Calculated properties

| formula | symmetry | system | method | result |
|---|---|---|---|---|
| WMo₆ | C2/m, No. 12 | (1 1 0) facet, t_film = 4.3 Å | PBE | average nearest-neighbor distance 2.473 Å; slab thickness d between the centres of the outermost atoms 3.181 Å; separation of the closest pair of atoms 2.448 Å |
| LiBiSeTe | Pmn2₁, No. 31 | (1 0 0) facet, t_film = 4.5 Å | PBEsol | average nearest-neighbor distance 2.751 Å; slab thickness d between the centres of the outermost atoms 3.784 Å; separation of the closest pair of atoms 2.541 Å |
| chalcopyrite MgSiP₂ | - | (1 1 0) facet, t_film = 4.1 Å | PBEsol | average nearest-neighbor distance 2.234 Å; slab thickness d between the centres of the outermost atoms 2.992 Å; separation of the closest pair of atoms 2.123 Å |
| AuCdSn₂ | - | thin (101̄0)-oriented layer, about 12 Å thick, orientation given in the ordered crystal's axes, with silicon in place of the outermost tin | PBEsol | average nearest-neighbor distance 2.717 Å; thickness d from the bottommost to the topmost atom 9.220 Å; distance from a substituted site to the nearest host atom in the film 2.514 Å |
| Fe2Co | Fmmm | (010) surface, 10.1 Å film | PBE | average nearest-neighbor distance 2.429 Å; slab thickness d between the centres of the outermost atoms 8.108 Å; separation of the closest pair of atoms 2.376 Å |
| TiHfCN | P4/mmm | (110) surface, 6.7 Å film | PBE | average nearest-neighbor distance 2.167 Å; slab thickness d between the centres of the outermost atoms 4.501 Å; separation of the closest pair of atoms 2.069 Å |
| Hf₂Al₃ | Fdd2, No. 43 | (1 0 0) facet, t_film = 4.7 Å | r2SCAN | average nearest-neighbor distance 2.805 Å; slab thickness d between the centres of the outermost atoms 3.279 Å; separation of the closest pair of atoms 2.779 Å |
| WC-type NbN | P-6m2 | (11-20) surface, 13.2 Å film | PBEsol | average nearest-neighbor distance 2.167 Å; slab thickness d between the centres of the outermost atoms 11.56 Å; separation of the closest pair of atoms 2.046 Å |
| WTiO₄ | Pmma, No. 51 | (1 0 0) facet, t_film = 5.9 Å | PBEsol | average nearest-neighbor distance 1.860 Å; slab thickness d between the centres of the outermost atoms 5.171 Å; separation of the closest pair of atoms 1.753 Å |
| TaMoSe₄ | Cm, No. 8 | 2D sheet, number of layers: 1 | r2SCAN+D3(BJ) | average nearest-neighbor distance 2.553 Å; thickness d from the bottommost to the topmost atom 3.338 Å; cell length a 3.393 Å; b-axis length 5.885 Å |
| AgCuAs₂S₂ | Pmn2₁, No. 31 | (1 0 0) facet, t_film = 5.8 Å | PBE | average nearest-neighbor distance 2.265 Å; slab thickness d between the centres of the outermost atoms 4.342 Å; separation of the closest pair of atoms 2.176 Å |
| NaAgClBr | R3m | (11-20) surface, 8.3 Å film | PBE | average nearest-neighbor distance 2.676 Å; slab thickness d between the centres of the outermost atoms 6.936 Å; separation of the closest pair of atoms 2.578 Å |
| ordered Zr₀.₅Ti₀.₅O₂ | P2/c, No. 13 | (0 0 1) facet, t_film = 7.7 Å | PBE | average nearest-neighbor distance 1.933 Å; slab thickness d between the centres of the outermost atoms 6.194 Å; separation of the closest pair of atoms 1.793 Å |
| Ti | P6/mmm, No. 191 | (0001) facet, t_film = 12.1 Å | PBEsol | average nearest-neighbor distance 2.633 Å; slab thickness d between the centres of the outermost atoms 10.92 Å; separation of the closest pair of atoms 2.606 Å |
| sudburyite (PdSb) | P63/mmc | (10-10) surface, 7.0 Å film | LDA | average nearest-neighbor distance 2.650 Å; slab thickness d between the centres of the outermost atoms 5.538 Å; separation of the closest pair of atoms 2.636 Å |
| h-WO₃ | P6/mmm, No. 191 | (112̄0) facet, t_film = 4.9 Å | PBEsol | average nearest-neighbor distance 1.811 Å; slab thickness d between the centres of the outermost atoms 5.033 Å; separation of the closest pair of atoms 1.729 Å |
| VSn₂S₃Se₃ | Cm, No. 8 | 2D sheet, 2-layer stack | PBE+D3(BJ) | average nearest-neighbor distance 2.496 Å; thickness d from the bottommost to the topmost atom 9.012 Å; mean layer spacing 5.833 Å |
| Ni₂Ag₃ | C2/m, No. 12 | (1 0 0) facet, t_film = 3.8 Å | PBEsol | average nearest-neighbor distance 2.562 Å; slab thickness d between the centres of the outermost atoms 3.224 Å; separation of the closest pair of atoms 2.475 Å |
| Sc3Al2N5 | C2/m | (100) surface, 13.2 Å film | r2SCAN | average nearest-neighbor distance 2.031 Å; slab thickness d between the centres of the outermost atoms 12.08 Å; separation of the closest pair of atoms 1.846 Å |
| PbS | P6₃mc, No. 186 | (112̄0) facet, t_film = 6.2 Å | r2SCAN | average nearest-neighbor distance 2.610 Å; slab thickness d between the centres of the outermost atoms 3.880 Å; separation of the closest pair of atoms 2.501 Å |
| NaCl-type YbTe | - | (0 0 1) facet, t_film = 9.3 Å | r2SCAN | average nearest-neighbor distance 3.088 Å; slab thickness d between the centres of the outermost atoms 6.458 Å; separation of the closest pair of atoms 3.035 Å |
| Cu6Zn | R-3m | (11-20) surface, 5.1 Å film | PBEsol | average nearest-neighbor distance 2.450 Å; slab thickness d between the centres of the outermost atoms 4.055 Å; separation of the closest pair of atoms 2.439 Å |
| MgGeO₃ | C2/m, No. 12 | (0 0 1) facet, t_film = 5.9 Å | PBE | average nearest-neighbor distance 1.912 Å; slab thickness d between the centres of the outermost atoms 4.322 Å; separation of the closest pair of atoms 1.859 Å |
| ZrV₂N₃ | P3̄m1, No. 164 | (101̄0) facet, t_film = 7.8 Å | r2SCAN | average nearest-neighbor distance 1.978 Å; slab thickness d between the centres of the outermost atoms 6.705 Å; separation of the closest pair of atoms 1.857 Å |